Computed values

PW91 predicts that wurtzite SnC (101̄0) (P6₃mc, No. 186) (12.3 Å layer with hydrogen surface passivation) (remark: doubtful: it includes the strain energy of another functional's geometry) has an E_surf with the bulk solid and H₂ molecules as reference states of -0.305 J/m2.
r2SCAN predicts that the (10-10) surface of wurtzite SiGe (P63mc) (10.3 Å film, hydrogen-capped) (remark: doubtful: it includes the strain energy of another functional's geometry) has an E_surf with the bulk solid and H₂ molecules as reference states of 0.225 J/m2.
PBE predicts that the (100) surface of SnSi5 (I-4m2) (7.9 Å film, hydrogen-capped) (remark: doubtful: it includes the strain energy of another functional's geometry) has an E_surf with the bulk solid and H₂ molecules as reference states of 0.145 J/m2.
SevenNet-0 (machine-learned potential) gives α-Sn (111) (Fd3̄m, No. 227) (11.3 Å layer with hydrogen surface passivation) an E_surf with the bulk solid and H₂ molecules as reference states of 0.297 J/m2.
PET-OMat-S (machine-learned potential) gives ordered Sn₀.₅Ge₀.₂₅Si₀.₂₅ (112̄0) (R3m, No. 160) (8.4 Å layer with hydrogen surface passivation) an E_surf with the bulk solid and H₂ molecules as reference states of 0.077 J/m2.
r2SCAN gives the (11-20) surface of SnGe (R-3m) (6.5 Å film, hydrogen-capped) (remark: doubtful: it includes the strain energy of another functional's geometry) an E_surf with the bulk solid and H₂ molecules as reference states of 0.278 J/m2.
SevenNet-0 (machine-learned potential) gives Si₃Ge₂Sn (112̄0) (P3m1, No. 156) (8.1 Å layer with hydrogen surface passivation) an E_surf with the bulk solid and H₂ molecules as reference states of 0.056 J/m2.
PBEsol predicts that hexagonal-diamond Ge (0001) (9.9 Å layer with hydrogen surface passivation) has an E_surf with the bulk solid and H₂ molecules as reference states of 0.306 J/m2.
PET-OMat-S+D3(BJ) (machine-learned potential) gives 3C-SiC (110) (4.6 Å layer with hydrogen surface passivation) an E_surf with the bulk solid and H₂ molecules as reference states of 0.084 J/m2.
PBEsol predicts that the (110) surface of C (Fd-3m) (10.1 Å film, hydrogen-capped) has an E_surf with the bulk solid and H₂ molecules as reference states of -0.794 J/m2.
PET-OMAD-S (machine-learned potential) predicts that ordered Si₀.₅Ge₀.₂₅Sn₀.₂₅ (112̄0) (P3m1, No. 156) (8.1 Å layer with hydrogen surface passivation) has an E_surf with the bulk solid and H₂ molecules as reference states of 0.200 J/m2.
PBEsol gives SnSi₂Ge₃ (112̄0) (P3m1, No. 156) (6.1 Å layer with hydrogen surface passivation) an E_surf with the bulk solid and H₂ molecules as reference states of 0.223 J/m2.